DFT results

Calculations on an O vacancy with added OH near the interface of SiO2 on Si0.75Ge0.25(001) strained to Si (Si0.75Ge0.25 side of interface 1, d = 0.3 Å) with HISS (remark: one site in one model; a lower structure may be missing; not checked against measurements) yield an Eb (positive = bound) vs. free OH radical, EF = E_VBM of Si0.75Ge0.25 of 4.94 eV, an energy to remove the bound OH as a free radical, with EF at mid-gap of Si0.75Ge0.25 of 4.36 eV and an Eb(OH) relative to the isolated OH radical, Eb > 0 if bound, EF = EC of Si0.75Ge0.25 of 3.77 eV. With HISS, we obtain for an As dangling bond (backed by two Ga) with added OH near the interface of Al2O3 on As-terminated GaAs(001) (d = 0.7 Å into GaAs, interface 1: upper As-term. GaAs(001)/Al2O3) (remark: one site in one model; the site was built around H, so may be tight; a lower structure may be missing; the passivant doesn't stay bonded at the defect; the defect moves or rebonds away from this site; not checked against measurements) an OH binding energy (positive = bound) vs. the free radical, charge state 0 before and after of 4.42 eV, an Eb (positive = bound) vs. free OH radical, EF = E_VBM of GaAs of 3.22 eV, an energy to remove the bound OH as a free radical, with EF at mid-gap of GaAs of 4.02 eV and an Eb(OH) relative to the isolated OH radical, Eb > 0 if bound, EF = EC of GaAs of 3.65 eV. With HISS, we obtain for a Ge dangling bond (backed by two Si and one Ge) with added OH near the interface of SiO2 on relaxed Si0.5Ge0.5(001) (0.9 Å into the Si0.5Ge0.5 from interface 1) (remark: one site in one model; the site was built around H, so may be tight; a lower structure may be missing; not checked against measurements) an OH binding energy (positive = bound) vs. the free radical, charge state 0 before and after of 3.93 eV, an Eb (positive = bound) vs. free OH radical, EF = E_VBM of Si0.5Ge0.5 of 3.93 eV, an energy to remove the bound OH as a free radical, with EF at mid-gap of Si0.5Ge0.5 of 3.93 eV and an Eb(OH) relative to the isolated OH radical, Eb > 0 if bound, EF = EC of Si0.5Ge0.5 of 3.34 eV. With DFT-HSE06, we obtain for a V_N–OH complex near the Si3N4/Si(001) interface (0.1 Å on the silicon side of interface no. 1) (remark: one site in one model; the passivant doesn't stay bonded at the defect; not checked against measurements) an OH binding energy (positive = bound) vs. the free radical, charge state +1 before and after of 5.71 eV, an OH binding energy (positive = bound) vs. the free radical, charge state 0 before and after of 6.69 eV, an OH binding energy (positive = bound) vs. the free radical, charge state -1 before and after of 4.92 eV, a binding energy of OH (positive for bound) referenced to the free OH radical, EF at the valence-band maximum of Si of 6.33 eV, an E_bind (gas-phase OH radical reference, >0 = bound), EF at midgap of Si of 6.69 eV and an energy to remove the bound OH as a free radical, with EF at the CBM of Si of 6.36 eV. Calculations on an As dangling bond (backed by three Ga) with added OH near the interface of HfO2 on GaAs(110) (1.1 Å deep in GaAs from interface 2, the bottom (110) face of GaAs in contact with HfO2) with DFT-r2SCAN (remark: one site in one model; the site was built around H, so may be tight; a lower structure may be missing; the passivant also bonds to other atoms; its depth differs with its charge; not checked against measurements) yield an OH binding energy (positive = bound) vs. the free radical, charge state 0 before and after of 3.18 eV. With DFT-r2SCAN, we obtain for an N dangling bond (backed by three Ga) with added OH near the interface of Si3N4 on the polar faces of GaN (1.0 Å into the GaN from interface 2, the N face, (000-1), of GaN against Si3N4) (remark: one site in one model; the site was built around H, so may be tight; a lower structure may be missing; a nearby site is lower; a lower state of another sort isn't counted; its depth differs with its charge; not checked against measurements) an OH binding energy (positive = bound) vs. the free radical, charge state 0 before and after of 1.99 eV, an Eb (positive = bound) vs. free OH radical, EF = E_VBM of GaN of 1.99 eV, an energy to remove the bound OH as a free radical, with EF at mid-gap of GaN of 1.72 eV and an Eb(OH) relative to the isolated OH radical, Eb > 0 if bound, EF = EC of GaN of 0.54 eV.